Calculated properties

| Formula | Symmetry | System | Functional | Result |
|---|---|---|---|---|
| Sc<sub>4</sub>SeTe<sub>2</sub> | R-3m | +1% equibiaxial strain in (11-20), other strain components zero | DFT (PBEsol) | density of states within about 0.2 eV of the Fermi level 1.055 states/eV per atom; energy relative to the unstrained cell 2.332 meV/atom; mean in-plane stress, positive in tension 1.620 GPa |
| rhenium hexachloride (ReCl<sub>6</sub>) | P-31m | - | r2SCAN+rVV10 | density of states within about 0.2 eV of the Fermi level 0.489 states/eV per atom; spin polarisation near the Fermi level 99.75 %; largest spin moment on one atom 0.933 μB |
| SrNi2P2 | I4/mmm | +1.2% biaxial strain in the (110) plane | rMS-RPBEl | density of states within about 0.2 eV of the Fermi level 0.611 states/eV per atom; energy relative to the unstrained cell 1.123 meV/atom; mean in-plane stress, positive in tension 1.127 GPa |
| BaP<sub>2</sub>Ti | R-3m | fixed BaHfP<sub>2</sub> cell | r2SCAN meta-GGA | density of states within about 0.2 eV of the Fermi level 0.211 states/eV per atom; mean Fermi velocity 4.410 10⁵ m/s; shear modulus (Hill average) 36.33 GPa; Young's modulus (Hill average) 89.22 GPa; elastic constant C11 94.24 GPa; elastic constant C12 26.91 GPa |
| AgTa | P4/mmm | - | HSE12s | density of states within about 0.2 eV of the Fermi level 0.668 states/eV per atom; mean Fermi velocity 6.569 10⁵ m/s; shear modulus (Hill average) 48.15 GPa; Young's modulus (Hill average) 131.3 GPa; elastic constant C11 267.0 GPa; elastic constant C12 104.1 GPa |
| Sr2Au3Ag4 | Fmmm | - | DFT (PBEsol) | density of states within about 0.2 eV of the Fermi level 0.330 states/eV per atom |
| Sc3Sb2Te | P-3m1 | on the lattice of Y3Sb2Te | TPSS | density of states within about 0.2 eV of the Fermi level 0.460 states/eV per atom |
| CoGa<sub>5</sub>U | P4/mmm | - | HSE06 hybrid DFT | density of states within about 0.2 eV of the Fermi level 0.298 states/eV per atom |